First-principles data

SrCaZnS3 (C2/c)
functional: MACE-MPA-0+D3(BJ) (machine-learned potential)
wavenumber of the lowest-lying optical phonon at the Brillouin zone centre (negative if imaginary): -147.4 cm⁻¹

Pd3NiSi2 (P-4m2)
functional: PET-OMat-S (machine-learned potential)
remark: without LO-TO splitting
highest Γ-point phonon frequency: 352 cm⁻¹

ZrNbSi (Ima2)
functional: PET-MAD-S 1.6 (machine-learned potential)
remark: without LO-TO splitting
highest Γ-point phonon frequency: 359 cm⁻¹

RbK2ScCl6 (R-3)
functional: HSE06
heat of formation: -2.2 eV atom⁻¹

SnZn4S5 (Imm2)
functional: PBEsol
hole effective mass (harmonic mean over directions): 1.556 m_0

B4PBiSb2 (R3m)
functional: HSE06
electron effective mass m*: 0.35 m_0

Y3IrAg2 (P-3m1)
functional: BEEF-vdW
heat of formation: -0.5 eV atom⁻¹

ordered Ga0.5Al0.5N (R3m)
functional: r2SCAN
lattice parameter along the a axis: 3.137 Å
lattice parameter c: 15.37 Å
mass per unit volume: 4.742 g/cm³
mean nearest-neighbour distance: 1.902 Å
smallest first-neighbour distance of aluminum: 1.883 Å
maximum first-shell bond length around aluminum: 1.906 Å

L12 TaIr3 (Pm-3m), at 6 GPa
functional: LDA
wavenumber of the lowest-lying optical phonon at the Brillouin zone centre (negative if imaginary): 137.8 cm⁻¹

TiTaMnNi (F-43m), +1% (001) biaxial strain
functional: PET-MAD-S 1.6 (machine-learned potential)
average volume per atom: 14 Å3/atom

D022 NbAl3 (I4/mmm), -1.6% (110) biaxial strain
functional: HSE06
average volume per atom: 15 Å3/atom

Ti3Te2 (I4/mmm)
functional: PBEsol+DMFT
maximum long-time d-shell magnetic moment in the paramagnetic phase: 0.233 μ_B
maximum instantaneous local moment of a d shell: 1.675 μ_B
effective mass enhancement: 1.245

RbNaLiH3 (Imm2)
functional: r2SCAN
mass per unit volume: 2.061 g/cm³
mean nearest-neighbour distance: 2.221 Å
average bond length from Na to its 5 closest atoms: 2.249 Å
average bond length from Li to its 5 closest atoms: 2.116 Å

CsSnGaF6 (P1), under uniaxial strain of -3.6% in the [001] direction, other dimensions fixed
functional: HSE06
remark: doubtful: this method may have relaxed the cell to another structure than the given one
computed minimum direct band gap: 6.083 eV

RbTlPdF3Br (Pm), +1% (001) biaxial strain
functional: evGW0@r²SCAN
computed bandgap: 4.7 eV

Sc4C3 (I-43d)
functional: PET-OMat-S (machine-learned potential)
heat of formation: -0.5 eV atom⁻¹